* OsSn (#198), (211) slab: r2SCAN meta-GGA (remark: may be polar) surface energy 1.22 J/m2
* TaI₂Br₂ (#71), (031) slab: r2SCAN+rVV10 surface energy 0.15 J/m2
* La5ZnPb3 (P63/mcm), (10-10) surface: r2SCAN meta-GGA surface energy 0.78 J/m2
* coesite (SiO2) (C2/c), (010) surface, another cut: r2SCAN meta-GGA (remark: may be polar) surface energy 2.57 J/m2 [experimental value: SiO2 (phase not stated): mean surface energy = 0.2577 J/m² (powder, filler surface in air, sum of dispersion and polar components, gravimetric wetting measurement)]
* ordered Hg₀.₅Zn₀.₅Te₀.₂₅S₀.₇₅ (#5), (30-1) slab: r2SCAN+rVV10 surface energy 0.43 J/m2
* Ba₄GaO (#11), (010) slab: r2SCAN meta-GGA surface energy 0.33 J/m2
* CuZn2AlSe4 (I-42m), (110) surface: r2SCAN+rVV10 surface energy 0.60 J/m2
* Ti₃Rh₂In₃ (#189), (10-10) slab: r2SCAN meta-GGA surface energy 1.49 J/m2
* Zr2Fe2Ni5 (C2/m), (130) surface: r2SCAN meta-GGA surface energy 2.32 J/m2
* HfNi2Si3 (I4/mmm), (112) surface, no spin: r2SCAN meta-GGA surface energy 2.01 J/m2
* RbBiTe2 (R-3m), (10-11) surface: r2SCAN+rVV10 surface energy 0.38 J/m2
* Ca2InTaO6 (P21/c), (111) surface: r2SCAN meta-GGA surface energy 1.39 J/m2